BiS$_4$Tl$_2$Y [P2/m], neutral point defect S$_{\mathrm{Bi}}$, 32-atom supercell, elemental reference states
functional: mBEEF
remark: doubtful: it includes the strain energy of another functional's geometry
formation enthalpy: 2.8 eV

AsIn$_3$Sb$_2$ [P3m1], neutral point defect V$_{\mathrm{Sb}}$ (site 2 of 4), 36-atom supercell, elemental reference states
functional: DFT (r2SCAN)
remark: doubtful
formation enthalpy: 2.4 eV

CCoLa [P4$_2$/mmc], neutral point defect V$_{\mathrm{La}}$, 24-atom supercell, elemental reference states
functional: SevenNet-0 (machine-learned potential)
formation enthalpy: 4.4 eV

Fe$_2$Pd$_7$ [Fmmm], neutral point defect V$_{\mathrm{Pd}}$ (next to 4 Fe and 8 Pd), supercell size: 27 atoms, chemical potential limit: Fe-rich
functional: DFT (r2SCAN)
formation enthalpy: 1.1 eV

Ge$_2$Ta$_3$ [P4/mbm], neutral point defect V$_{\mathrm{Ge}}$, supercell size: 30 atoms, chemical potential limit: Ge-rich
functional: DFT (r2SCAN)
formation enthalpy: 1.3 eV

NiPtTiZn [I-4m2], neutral point defect V$_{\mathrm{Pt}}$, 32-atom supercell, elemental reference states
functional: DFT (r2SCAN)
formation enthalpy: 3.1 eV

NbReS$_2$Te$_2$ [Imm2], neutral point defect Te$_{\mathrm{S}}$ (next to 1 Nb and 2 Re), 36-atom supercell, elemental reference states
functional: PET-OMat-S (machine-learned potential)
formation enthalpy: 1.0 eV

MgZnSe2 [Cm], neutral Se vacancy (site 2 of 8), 32-atom cell, from the pure elements
functional: DFT-PBEsol
formation enthalpy: 3.6 eV

MgNiPdSc [F-43m], neutral point defect V$_{\mathrm{Pd}}$, 32-atom supercell, elemental reference states
functional: DFT-PBEsol
formation enthalpy: 1.8 eV

HfRh$_6$Sb [P4/mmm], neutral point defect V$_{\mathrm{Sb}}$, 32-atom supercell, elemental reference states
functional: PET-OMat-S (machine-learned potential)
formation enthalpy: 3.5 eV

Ir$_9$Sc$_2$Zr [P4/mmm], neutral point defect N$_{\mathrm{i}}$, 24-atom supercell, elemental reference states
functional: PET-OMat-S (machine-learned potential)
formation enthalpy: 0.9 eV

C$_2$VZr$_3$ [P6$_3$/mmc], neutral point defect Vac$_{\mathrm{C}}$, 36-atom supercell, elemental reference states
functional: DFT (r2SCAN)
remark: not the ground state; doubtful: the cells may differ in a second way, such as a distortion that only some of them made, so their differences needn't come from the stated change
formation enthalpy: 1.9 eV

AuGaSc [P-6m2], neutral point defect Au$_{\mathrm{Sc}}$ (site 2 of 2), 36-atom supercell, elemental reference states
functional: hybrid DFT (HSE06)
remark: doubtful: it includes the strain energy of another functional's geometry
formation enthalpy: 2.3 eV

Al$_3$CoTa$_2$ [P6$_3$/mmc], neutral point defect O$_{\mathrm{i}}$, 36-atom supercell, elemental reference states
functional: DFT (r2SCAN)
formation enthalpy: -1.6 eV

Hf$_6$In$_2$Pd [P-62m], neutral point defect V$_{\mathrm{In}}$, 27-atom supercell, elemental reference states
functional: DFT (r2SCAN)
formation enthalpy: 2.8 eV

CuLi$_2$O$_4$Rh [P2/m], neutral point defect V$_{\mathrm{Li}}$ (6-fold site), 32-atom supercell, elemental reference states
functional: SevenNet-0 (machine-learned potential)
formation enthalpy: 3.2 eV

AgCu$_2$Pd$_3$ [P4/mmm], neutral point defect V$_{\mathrm{Ag}}$, 24-atom supercell, elemental reference states
functional: MS-B86bl
remark: doubtful: it includes the strain energy of another functional's geometry
formation enthalpy: 1.7 eV

Au$_2$RhY [P4/mmm], neutral point defect Ar$_{\mathrm{i}}$, 32-atom supercell, elemental reference states
functional: r²SCAN+SOC
remark: doubtful: it includes the strain energy of another functional's geometry
formation enthalpy: 6.4 eV

CoFe$_3$ [Cmmm], neutral point defect V$_{\mathrm{Fe}}$ (site 1 of 3), supercell size: 32 atoms, chemical potential limit: Co-rich
functional: MACE-MPA-0 (machine-learned potential)
formation enthalpy: 2.1 eV

alpha-UO3 [P-3m1], neutral U vacancy, 36-atom cell, O-rich
functional: SevenNet-0 (machine-learned potential)
formation enthalpy: 6.7 eV

CoMgRuSi [F-43m], neutral point defect Ru$_{\mathrm{Co}}$, 32-atom supercell, elemental reference states
functional: DFT (r2SCAN)
formation enthalpy: -0.1 eV

2H-Se$_2$V, neutral point defect O$_{\mathrm{i}}$, supercell size: 24 atoms, chemical potential limit: V-rich
functional: N12
remark: doubtful: it includes the strain energy of another functional's geometry
formation enthalpy: 2.4 eV

CSi$_3$Sn [Cm], neutral point defect V$_{\mathrm{Sn}}$ (4-fold site), 30-atom supercell, elemental reference states
functional: MACE-MPA-0 (machine-learned potential)
formation enthalpy: -0.4 eV

Al$_9$Ni$_2$Sr [P6/mmm], neutral point defect V$_{\mathrm{Al}}$ (2-fold site), 24-atom supercell, elemental reference states
functional: WC
remark: doubtful: it includes the strain energy of another functional's geometry
formation enthalpy: 1.0 eV